First-principles data

RhMnCaP2 in I-4m2, no. 119, uniaxially strained by -0.5% along [100]
functional: DFT-PBEsol
remark: without LO-TO splitting
highest zone-center phonon frequency: 399 cm⁻¹

Zn4AgInLa6 in I4/mmm, no. 139, uniaxially strained by -1.2% along [001]
functional: PET-OMat-S (machine-learned potential)
remark: without LO-TO splitting
highest zone-center phonon frequency: 129 cm⁻¹